First-principles data

At the HSE06 hybrid DFT level, Fr2KScCl6 (space group Fm-3m) shows an onset of strong absorption (10 per μm) of 5.983 eV, a reflectance at 589 nm of 6.360 %, a refractive index at 589 nm of 1.675, an extinction coefficient at 589 nm of 0.000, a refractive index at 193 nm of 2.059 and an extinction coefficient at 193 nm of 0.834.

At the LAK level, monoclinic Pb2SeTe (space group Cm, monoclinic) shows an onset of strong absorption (10 per μm) of 1.698 eV, a reflectance at 589 nm of 50.41 %, a refractive index at 589 nm of 5.367, an extinction coefficient at 589 nm of 1.660, a refractive index at 193 nm of 0.721 and an extinction coefficient at 193 nm of 1.871.

At the HSE06 hybrid DFT level, β-BeO shows an onset of strong absorption (10 per μm) of 9.864 eV, a reflectance at 589 nm of 5.700 %, a refractive index at 589 nm of 1.627, an extinction coefficient at 589 nm of 0.000, a refractive index at 193 nm of 1.720 and an extinction coefficient at 193 nm of 0.000. Experiment gives BeO (hexagonal, P63mc) a refractive index of 1.72 (at 589 nm).

According to TASK, tetragonal Ra2SH2 (space group I4/mmm, tetragonal) has an onset of strong absorption (10 per μm) of 4.866 eV, a reflectance at 589 nm of 10.41 %, a refractive index at 589 nm of 1.953, an extinction coefficient at 589 nm of 0.000, a refractive index at 193 nm of 2.551 and an extinction coefficient at 193 nm of 0.784.